formula	symmetry	method	remark	alloy formation enthalpy from the Pmc21 parent compounds SnWO5 and SnMoO5 [meV/atom]
monoclinic ordered SnMo0.5W0.5O5	Pm	B3LYP	doubtful: it includes the strain energy of another functional's geometry	0.727